Simulation summary

[DFT-r2SCAN] Pu3Ca5N8 (R-3m, #166): states at the Fermi level per eV per atom of its element (Ca 3d) = 0.024, states at the Fermi level per eV per atom of its element (Pu 6d) = 0.029, states at the Fermi level per eV per atom of its element (Pu 5f) = 0.58, states at the Fermi level per eV per atom of its element (N 2p) = 0.038
[DFT-HSE06] RbLiV2O6 (C2/c): calculated least direct gap = 4.46 eV, calculated band gap with spin-orbit coupling = 4.39 eV
[r2SCAN+rVV10] C18H12CrF6 (P-1, #2): electrons per atom (filled shells, F 2p) = 4.4, band centre from the valence band top (filled shells, F 2p) = -8.67 eV
[r2SCAN+rVV10] CdK4P2 (R-3m, #166): formation energy = -0.46 eV per atom
[DFT-r2SCAN] Ag5Pd6Mg (Cmmm, #65): interband ε2 (3 eV) = 10, interband ε2 (5 eV) = 4.6
[DFT-r2SCAN] InCm2SbO7 (Imma, #74): nearest neighbours (Sb–O) = 1.98 Å, nearest neighbours (In–O) = 2.14 Å, nearest neighbours (Cm–O) = 2.27 Å
[DFT-r2SCAN] Pt2NdB (P6222, #180): states at the Fermi level per eV per atom of its element (Nd 5d) = 0.45, states at the Fermi level per eV per atom of its element (Pt 5d) = 0.11, states at the Fermi level per eV per atom of its element (B 2p) = 0.17
[DFT-r2SCAN] RhNbHf2 (P4/mmm, #123): reflectance (450 nm) = 53 %, reflectance (550 nm) = 60 %, reflectance (633 nm) = 60 %, reflectance (650 nm) = 61 %
[r2SCAN+U] Re2MnSr4O12 (R-3m, #166): energy above hull = 0.0 meV/atom, density = 6.65 g/cm³, formation energy with spin-orbit coupling = -2.621 eV/atom
[DFT-r2SCAN] Sn4GaBa2 (P21/m, #11): volume = 34.5 Å³ per atom
[DFT-r2SCAN] SrIrPdSn2 (P4/nmm): interband ε2 (0.5 eV) = 62, interband ε2 (0.75 eV) = 49, interband ε2 (1 eV) = 46, interband ε2 (1.25 eV) = 26, interband ε2 (1.5 eV) = 16, interband ε2 (2 eV) = 9.9
[DFT-r2SCAN] Rh9NiV2 (P4/mmm, #123): magnetic moment = 0.00 μB per atom